## polar orthorhombic Hf0.5Zr0.5O2 (space group 29) with cation-site Ca at 6.25% and compensating O vacancies on 3.12% of the O sublattice, (001) growth plane, -2% biaxial strain, disorder represented by a single quasi-random Hf15Zr15Ca2O62 supercell
PBEsol results
remark: not checked against measurements
a-axis lattice constant: 5.144 Å
b lattice parameter: 4.939 Å
lattice parameter c: 5.169 Å